DFT results

With r2SCAN+U shifted to the HSE06 gap, we obtain for BaZnCo2F8 in P-1 a threshold energy for direct absorption of 1 per micrometer of 4.98 eV, a computed energy difference ΔE (absorption onset minus band gap) of 0.28 eV, a threshold energy for direct absorption of 10 per micrometer of 7.31 eV, a direct optical absorption coefficient α at λ = 589 nm of 0.00 per μm and a limiting efficiency of a 0.5-micrometre-thick solar cell based on the direct absorption spectrum of 0.0 %.
Calculations on RbVO6HP in Pbca with r2SCAN shifted to the HSE06 gap yield a threshold energy for direct absorption of 1 per micrometer of 3.93 eV, a computed energy difference ΔE (absorption onset minus band gap) of 0.08 eV, a threshold energy for direct absorption of 10 per micrometer of 4.22 eV, a direct optical absorption coefficient α at λ = 589 nm of 0.00 per μm and a limiting efficiency of a 0.5-micrometre-thick solar cell based on the direct absorption spectrum of 0.1 %.
With r2SCAN shifted to the HSE06 gap, we obtain for AgSiBO4 in I-4 a threshold energy for direct absorption of 1 per micrometer of 5.34 eV, a computed energy difference ΔE (absorption onset minus band gap) of 0.89 eV, a threshold energy for direct absorption of 10 per micrometer of 7.77 eV, a direct optical absorption coefficient α at λ = 589 nm of 0.00 per μm and a limiting efficiency of a 0.5-micrometre-thick solar cell based on the direct absorption spectrum of 0.0 %.
With r2SCAN+U shifted to the HSE06 gap, we obtain for URb2Br5F in Cm a threshold energy for direct absorption of 1 per micrometer of 3.36 eV, a computed energy difference ΔE (absorption onset minus band gap) of 0.13 eV, a threshold energy for direct absorption of 10 per micrometer of 5.22 eV, a direct optical absorption coefficient α at λ = 589 nm of 0.00 per μm and a limiting efficiency of a 0.5-micrometre-thick solar cell based on the direct absorption spectrum of 0.8 %.
Calculations on ZnP2O6 in Cc with r2SCAN shifted to the HSE06 gap yield a threshold energy for direct absorption of 1 per micrometer of 7.34 eV, a computed energy difference ΔE (absorption onset minus band gap) of 0.39 eV, a threshold energy for direct absorption of 10 per micrometer of 8.48 eV, a direct optical absorption coefficient α at λ = 589 nm of 0.00 per μm and a limiting efficiency of a 0.5-micrometre-thick solar cell based on the direct absorption spectrum of 0.0 %.
Calculations on SbH3SO4F6 in P-1 with r2SCAN+rVV10 shifted to the HSE06 gap yield a threshold energy for direct absorption of 1 per micrometer of 7.42 eV, a computed energy difference ΔE (absorption onset minus band gap) of 0.64 eV, a threshold energy for direct absorption of 10 per micrometer of 8.19 eV, a direct optical absorption coefficient α at λ = 589 nm of 0.00 per μm and a limiting efficiency of a 0.5-micrometre-thick solar cell based on the direct absorption spectrum of 0.0 %.
Calculations on UKCsF6 in P312 with r2SCAN+U shifted to the HSE06 gap yield a threshold energy for direct absorption of 1 per micrometer of 6.49 eV, a computed energy difference ΔE (absorption onset minus band gap) of 2.91 eV, a threshold energy for direct absorption of 10 per micrometer of 6.61 eV, a direct optical absorption coefficient α at λ = 589 nm of 0.00 per μm and a limiting efficiency of a 0.5-micrometre-thick solar cell based on the direct absorption spectrum of 0.0 %.
With r2SCAN+rVV10 shifted to the HSE06 gap, we obtain for PbKSCl in R3m a threshold energy for direct absorption of 1 per micrometer of 3.24 eV, a computed energy difference ΔE (absorption onset minus band gap) of 0.18 eV, a threshold energy for direct absorption of 10 per micrometer of 3.92 eV, a direct optical absorption coefficient α at λ = 589 nm of 0.00 per μm and a limiting efficiency of a 0.5-micrometre-thick solar cell based on the direct absorption spectrum of 2.3 %.
Calculations on Er2CeRb3S6 in C2/m with r2SCAN+rVV10 shifted to the HSE06 gap (remark: 4f levels left out) yield a threshold energy for direct absorption of 1 per micrometer of 3.22 eV, a computed energy difference ΔE (absorption onset minus band gap) of 0.24 eV, a threshold energy for direct absorption of 10 per micrometer of 5.48 eV, a direct optical absorption coefficient α at λ = 589 nm of 0.00 per μm and a limiting efficiency of a 0.5-micrometre-thick solar cell based on the direct absorption spectrum of 2.2 %.
With r2SCAN+rVV10 shifted to the HSE06 gap, we obtain for Cs2PdH4 in P42/mnm a threshold energy for direct absorption of 1 per micrometer of 4.47 eV, a computed energy difference ΔE (absorption onset minus band gap) of 0.25 eV, a threshold energy for direct absorption of 10 per micrometer of 4.77 eV, a direct optical absorption coefficient α at λ = 589 nm of 0.00 per μm and a limiting efficiency of a 0.5-micrometre-thick solar cell based on the direct absorption spectrum of 0.0 %.
With r2SCAN+rVV10 shifted to the HSE06 gap, we obtain for C8H14CaN4O8S2 in P-1 a threshold energy for direct absorption of 1 per micrometer of 4.17 eV, a computed energy difference ΔE (absorption onset minus band gap) of 0.05 eV, a threshold energy for direct absorption of 10 per micrometer of 4.19 eV, a direct optical absorption coefficient α at λ = 589 nm of 0.00 per μm and a limiting efficiency of a 0.5-micrometre-thick solar cell based on the direct absorption spectrum of 0.0 %.
Calculations on HfLa3Rb3S8 in R-3m with r2SCAN+rVV10 shifted to the HSE06 gap yield a threshold energy for direct absorption of 1 per micrometer of 3.28 eV, a computed energy difference ΔE (absorption onset minus band gap) of 0.26 eV, a threshold energy for direct absorption of 10 per micrometer of 3.66 eV, a direct optical absorption coefficient α at λ = 589 nm of 0.00 per μm and a limiting efficiency of a 0.5-micrometre-thick solar cell based on the direct absorption spectrum of 2.7 %.